Simulation summary

Zr2NbSi2 in P4/mbm; PET-OMAD-S (machine-learned potential); compression modulus: 140 GPa
Hf2RhAu3 in P4mm, Mn_{Hf} center (next to 6 Au and 4 Rh), 1 of 8 replaced; r2SCAN meta-GGA; lattice constant a: 3.485 Å; lattice constant c: 8.699 Å; average distance from the impurity site to the 10 nearest atoms: 2.859 Å; ΔV/V (per-atom volumes): -0.862 %
V5Se4 in I4/m, Si_{V} center (12-fold site), 1 of 15 replaced; HSE06 hybrid DFT (remark: doubtful: it includes the strain energy of another functional's geometry); substitution energy: 0.64 eV
GaGeSb in R-3m, neutral Ga_{Sb} center, 24-atom supercell; r2SCAN meta-GGA; average outward breathing displacement of the defect's nearest neighbours: -0.138 Å; displacement d_max of the most displaced host atom: 0.141 Å
YVO4 in I4_1/amd, Ni_{V} center, 1 of 8 replaced; BEEF-vdW; net spin magnetization integrated over the cell: 1 μ_B; highest spin magnetic moment among all atomic sites: 0.518 μ_B
Sc3SiTe2 in C2/m; HSE06 hybrid DFT (remark: doubtful: it includes the strain energy of another functional's geometry); ΔHf: -1.21 eV/atom
ScZrFeSi2 in C2/m; MS0; calculated band gap: 0.00 eV
Ti2NiAl3 in P63/mmc, (10-10) surface, 13.2 Å film; HSE12s; calculated band gap: 0.00 eV
rhombohedral LiNbO3 in R3c, Pb_{Nb} center, 1 of 8 replaced; AM05; net spin magnetization integrated over the cell: 0.999 μ_B; highest spin magnetic moment among all atomic sites: 0.136 μ_B
SrIr2SnSb in P4/nmm; HSE06 hybrid DFT; compression modulus: 125 GPa
Sc2S2Se in Immm, P_{Se} center, 1 of 7 replaced; DFT (PBEsol); substitution energy: 2.24 eV
HfTi4C2N3 (001) surface in C2/m, 9.7 Å thin film; r2SCAN+SOC (remark: doubtful: it includes the strain energy of another functional's geometry); γ_surf: 2.54 J m⁻²
Pd3Sn (100) surface in I4/mmm, 8.1 Å thin film; HSEsol; DOS within ~0.2 eV of EF: 0.334 states/eV per atom
Ti5Pd in Cmmm, W substituting for Ti (site 3 of 3), 2.22% W; r2SCAN meta-GGA; DOS within ~0.4 eV of EF: 1.288 states/eV per atom
BaScAu in P4/nmm, (100) surface, 12.0 Å film; PET-OMAD-S (machine-learned potential); γ_surf: 0.67 J m⁻²
VRu, (110) film, about 13 Å thick; DFT (PBEsol); DOS within ~0.2 eV of EF: 1.326 states/eV per atom
Ag3Zn2Al6 in R-3m, Sn substituting for Zn, 1 in 8; AM05; DOS within ~0.4 eV of EF: 0.334 states/eV per atom
AgZnPO4 in I-4, Sb_{P} center, 1 of 5 replaced; vdW-DF-C09 (remark: doubtful: it includes the strain energy of another functional's geometry); substitution energy: 4.91 eV
LaCuO3 in P2_1/c; SevenNet-0 (machine-learned potential) (remark: without LO-TO splitting); highest-frequency Γ mode without LO–TO splitting: 597 cm^-1
Nb2Ta3Al in R-3m; SCAN (remark: doubtful: it includes the strain energy of another functional's geometry); ΔHf: -0.01 eV/atom
Lu2Ge2O7 in C2/m; HSE06 hybrid DFT; smallest interatomic separation: 1.739 Å
Zr2Ta2MoC5 in C2/m, neutral Vac_{Zr} center, 30-atom cell, μi = μi(pure element); HSE06 hybrid DFT (remark: doubtful: it includes the strain energy of another functional's geometry); defect formation energy: 6.23 eV
Fr3KBr2Cl2 in Cmmm; r2SCAN meta-GGA; cell volume per atom: 45.0 A^3/atom
Ba4SSe3 in R-3m, neutral Se_{S} center, 32-atom cell, μi = μi(pure element); DFT-LDA (remark: doubtful: it includes the strain energy of another functional's geometry); defect formation energy: 0.23 eV
SrRh2 (10-10) surface in P6_3/mmc, 9.3 Å thin film; HSE06 hybrid DFT; WF: 2.47 eV
RhPt2Cu5 in I4/mmm; HISS; DOS within ~0.4 eV of EF: 0.487 states/eV per atom
MoVTe4 in Cm, 2D sheet, 1L; PET-MAD-S 1.6 (machine-learned potential) (remark: doubtful: it includes the strain energy of another functional's geometry); ΔHf: -0.30 eV/atom
Ca2ScPt7P3 in I-4m2, neutral Pt vacancy (site 2 of 4), 26-atom cell; r2SCAN meta-GGA; average outward breathing displacement of the defect's nearest neighbours: 0.018 Å; displacement d_max of the most displaced host atom: 0.045 Å
RbAg3Te2 in C2/m; r2SCAN+D4; cell volume per atom: 35.3 A^3/atom
MgC2 in P42/mnm, (110) surface, 13.9 Å film; DFT-LDA; electron affinity: 4.38 eV
InTaO4 in Cmmm, (100) surface, 16.9 Å film; DFT-LDA; calculated band gap: 0.63 eV
Ta3WMo2 (100) surface in Cmmm, 4.6 Å thin film; r2SCAN meta-GGA; DOS within ~0.2 eV of EF: 1.250 states/eV per atom